DFT results

SnZnFe4Ta2 [P4/mmm] was studied in r2SCAN+rVV10, where its density equals 11.41 g/cm³, its energy above competing phases equals 76 meV/atom, its cohesive energy equals 5.20 eV/atom and its states at Fermi level equals 0.42 per eV per atom. MgRhB4 [Cmmm] was studied in LDA, where its density equals 5.20 g/cm³, its energy above competing phases equals 63 meV/atom and its states at Fermi level equals 0.16 per eV per atom. Bi2CaO4 [P-1] was studied in r²SCAN, where its density equals 7.16 g/cm³, its energy above competing phases equals 21 meV/atom and its cohesive energy equals 4.43 eV/atom. TiAuGa [F-43m] was studied in r²SCAN, where its density equals 9.44 g/cm³, its energy above competing phases equals 17 meV/atom and its cohesive energy equals 4.12 eV/atom. hexagonal TiBaO3 was studied in r²SCAN, where its density equals 5.86 g/cm³, its energy above competing phases equals 8 meV/atom and its cohesive energy equals 6.45 eV/atom. In the lab, it shows a density of 5.806 g/cm³ (hexagonal). Within r²SCAN, Lu3CaCO3 [Pm-3m] is found to have a density of 9.61 g/cm³, an energy above competing phases of 11 meV/atom, a cohesive energy of 6.47 eV/atom and a states at Fermi level of 0.16 per eV per atom. Within r2SCAN+rVV10, IrSi2 [Fm-3m] is found to have a density of 9.07 g/cm³, an energy above competing phases of 62 meV/atom, a cohesive energy of 6.27 eV/atom and a states at Fermi level of 0.30 per eV per atom. Within r²SCAN, In5ZrO12H6 [P1] is found to have a density of 5.80 g/cm³, a cohesive energy of 4.46 eV/atom and a states at Fermi level of 0.058 per eV per atom.